According to rVV10, a Te_Pt^0 center (site 4 of 4) in ordered PtSe1.5Te0.5 [P3m1] (36-atom simulation cell) (remark: doubtful: the average over energy may be far from the value at the Fermi level itself, and can even change the other way) has a mean density of states in a window of roughly ±0.4 eV centred on EF of 0.365 states/eV per atom.
According to optB88-vdW, IrB3 [P63/mmc] has a mean density of states in a window of roughly ±0.4 eV centred on EF of 0.414 states/eV per atom.
According to PBEsol, BaCuF6 [R-3m] has a mean density of states in a window of roughly ±0.4 eV centred on EF of 0.389 states/eV per atom, a DOS spin polarization near EF of 65.18 % and a maximum atom-resolved spin moment of 0.508 μ_B.
At the r2SCAN+rVV10 level, an Al_Si center in Mn3Co4Si [I4/mmm] (site fraction 1/4) shows a mean density of states in a window of roughly ±0.4 eV centred on EF of 0.577 states/eV per atom, a DOS spin polarization near EF of 68.11 %, a cell spin magnetic moment of 51 μ_B and a maximum atom-resolved spin moment of 3.161 μ_B.
At the HSE06 level, a neutral Ni vacancy (3-fold site) in Ti4NbNi3Ge4 [Pm] (24-atom cell) shows a mean density of states in a window of roughly ±0.4 eV centred on EF of 0.485 states/eV per atom.
At the N12-SX level, Sc6ZnSb2 [P-62m] shows a mean density of states in a window of roughly ±0.4 eV centred on EF of 0.772 states/eV per atom.
According to HSE06, a S_B center in Ca3Pd9B2Ge [P-3m1] (site fraction 1/4) has a mean density of states in a window of roughly ±0.4 eV centred on EF of 0.266 states/eV per atom.
At the LDA+SOC level, CoPt2Al4 [R-3m] shows a mean density of states in a window of roughly ±0.4 eV centred on EF of 0.267 states/eV per atom.
According to vdW-DF-C09, a Sc_Al^0 center in Sc9HfAl2 [P4/mmm] (24-atom simulation cell) has a mean density of states in a window of roughly ±0.4 eV centred on EF of 1.400 states/eV per atom.
At the r2SCAN level, an Y_Mg^0 center in Mg3Y3PtGa2 [P31m] (27-atom simulation cell) shows a mean density of states in a window of roughly ±0.4 eV centred on EF of 0.596 states/eV per atom.
According to r2SCAN, a neutral Y-on-Mn antisite in YMnSi [Pnma] (24-atom cell) has a mean density of states in a window of roughly ±0.4 eV centred on EF of 0.607 states/eV per atom, a DOS spin polarization near EF of -5.24 %, a cell spin magnetic moment of 5.325 μ_B and a maximum atom-resolved spin moment of 3.828 μ_B.
According to r2SCAN+rVV10, Mg substituting for Mn in MnFeAs [F-43m] (1 in 8) (remark: doubtful: the run may have ended in a false, metastable or unconverged electronic or spin state) has a mean density of states in a window of roughly ±0.4 eV centred on EF of 0.662 states/eV per atom, a DOS spin polarization near EF of -2.53 %, a cell spin magnetic moment of 37.51 μ_B and a maximum atom-resolved spin moment of 3.635 μ_B.
At the r2SCAN level, a Va_La^0 center in La3Ru2 [R-3c] (30-atom simulation cell) shows a mean density of states in a window of roughly ±0.4 eV centred on EF of 0.664 states/eV per atom.
According to r2SCAN, BaSrRhO3 [C2/m] has a mean density of states in a window of roughly ±0.4 eV centred on EF of 0.369 states/eV per atom.
According to HSE06, MgRh2In [P4/mmm] has a mean density of states in a window of roughly ±0.4 eV centred on EF of 0.271 states/eV per atom.
At the r2SCAN level, a Zr_i^0 center in LiZrMn2Se6 [P-3m1] (30-atom simulation cell) shows a mean density of states in a window of roughly ±0.4 eV centred on EF of 0.358 states/eV per atom, a DOS spin polarization near EF of 72.77 %, a cell spin magnetic moment of 24.07 μ_B and a maximum atom-resolved spin moment of 4.217 μ_B.
At the r2SCAN level, Hf5W4 [I4/mmm] shows a mean density of states in a window of roughly ±0.4 eV centred on EF of 1.062 states/eV per atom.
According to r2SCAN, Hf2Ta3Si4 [P21/c] has a mean density of states in a window of roughly ±0.4 eV centred on EF of 0.327 states/eV per atom.
According to rev-vdW-DF2, a Pb_Al center in B2 IrAl (x_Pb = 6.25%) has a mean density of states in a window of roughly ±0.4 eV centred on EF of 0.524 states/eV per atom.
At the SOGGA level, a Ta_W center in Ca2FeWO6 [R3] (site fraction 1/4) shows a mean density of states in a window of roughly ±0.4 eV centred on EF of 0.281 states/eV per atom, a DOS spin polarization near EF of -99.66 %, a cell spin magnetic moment of 17 μ_B and a maximum atom-resolved spin moment of 3.709 μ_B.
At the r2SCAN+rVV10 level, a Mg_Ca center in CaZn [P63/mmc] (x_Mg = 25%) shows a mean density of states in a window of roughly ±0.4 eV centred on EF of 0.581 states/eV per atom.
At the LDA level, YRh2Zn4 [P42/mnm] shows a mean density of states in a window of roughly ±0.4 eV centred on EF of 0.437 states/eV per atom.
At the r2SCAN+rVV10 level, VFeCoGa [F-43m] shows a mean density of states in a window of roughly ±0.4 eV centred on EF of 0.642 states/eV per atom, a DOS spin polarization near EF of 46.54 % and a maximum atom-resolved spin moment of 1.014 μ_B.
According to PBEsol, Y8InSe4 [I4/m] has a mean density of states in a window of roughly ±0.4 eV centred on EF of 0.692 states/eV per atom, an isotropic shear modulus μ (Hill approximation) of 32.77 GPa, an isotropic Young's modulus in the Voigt–Reuss–Hill (VRH) scheme of 84.21 GPa, an elastic stiffness c11 of 108.0 GPa, an elastic stiffness c12 of 38.61 GPa and an elastic stiffness c13 of 46.11 GPa.
According to HSE06, As substituting for N (site 3 of 3) in Hf3ZrN3 [R3m] (1 in 12) has a mean density of states in a window of roughly ±0.4 eV centred on EF of 0.331 states/eV per atom.
At the PBEsol level, Y4SnSbSe2 [P2/m] shows a mean density of states in a window of roughly ±0.4 eV centred on EF of 0.320 states/eV per atom, an isotropic shear modulus μ (Hill approximation) of 39.92 GPa, an isotropic Young's modulus in the Voigt–Reuss–Hill (VRH) scheme of 100.5 GPa, a Poisson's ratio (Voigt–Reuss–Hill average) of 0.259, an aggregate compressional wave velocity VP of 4.511 km/s and a vt (polycrystal) of 2.574 km/s.
At the mBEEF level, a Nb_Mo center in Mo6GaSi [Pm-3] (site fraction 1/24) shows a mean density of states in a window of roughly ±0.4 eV centred on EF of 0.450 states/eV per atom.
At the PBEsol level, an As_P^0 center (site 6 of 6) in TaNb3AsP3 [Cm] (32-atom simulation cell) shows a mean density of states in a window of roughly ±0.4 eV centred on EF of 0.234 states/eV per atom.
At the HSE06 level, a Pt_Cu center in Ba2IrCu [R3m] (site fraction 1/7) shows a mean density of states in a window of roughly ±0.4 eV centred on EF of 0.490 states/eV per atom.
According to LDA, ScPd5In2 [I4/mmm] has a mean density of states in a window of roughly ±0.4 eV centred on EF of 0.332 states/eV per atom.
At the HSE06 level, a Va_B^0 center in MgRh2PtB [P4/mmm] (30-atom simulation cell) shows a mean density of states in a window of roughly ±0.4 eV centred on EF of 0.601 states/eV per atom.
At the r2SCAN level, CmCdO2 [P4/mmm] (remark: doubtful) shows a mean density of states in a window of roughly ±0.4 eV centred on EF of 0.340 states/eV per atom and a DOS spin polarization near EF of -19.77 %.